Q: What does PBEsol on r2SCAN geometries give for dissolved Ni in TiC (Fm-3m) (rich limits set by the pure elements or spontaneous vacancies, ignoring other compounds) (remark: the same calculation in r2SCAN missed its lab check)?
A: The Q (V_C mechanism, equilibrium, Ti-rich, from the most stable site) is 2.08 eV and the equilibrium activation energy Q for diffusion via C vacancies in the C-rich limit, measured from its lowest-energy site is 3.27 eV.